InGaZnO4 in the amorphous state, O atom (neighbours In at 2.08 Å (which has 5 O), In at 2.17 Å (5 O), In at 2.19 Å (5 O), Zn at 2.25 Å (5 O); 2.54 Å from the defect) at an O vacancy (charge +1; the missing O was bonded to 3 In and 1 Ga; nearest metals In at 2.1 Å, In at 2.3 Å, Ga at 2.3 Å, In at 2.5 Å and Ga at 3.4 Å) / LAK on r2SCAN geometries (remark: not checked against measurements; a learned potential made the glass; it may ionize in a larger cell; this form is never the stable one in HSE06) / contact hyperfine parameter for O-17 -70.6 MHz / principal value of A(¹⁷O) with the smallest magnitude -65.4 MHz / intermediate-magnitude ¹⁷O A-tensor principal component -66.1 MHz / principal value of A(¹⁷O) with the largest magnitude -80.3 MHz